## CsKNa2Te2 [P-3m1], (10-10) surface, 18.5 Å film
HSE12 results
EA: 2.4 eV

## PtZn3 [No. 139], iridium at the platinum position (IrPt), 1 out of 9
DFT (PBEsol) results
density of electronic states g(E) within roughly 0.4 eV on either side of the Fermi level: 0.236 states/eV per atom

## NbCoGe [F-43m], (110) surface, 6.0 Å film
DFT (r2SCAN) results
workfunction: 4.3 eV

## Sc3IrGa5 [No. 189], (10-10) surface, 5.7 Å thick film
hybrid DFT (HSE06) results
workfunction: 3.9 eV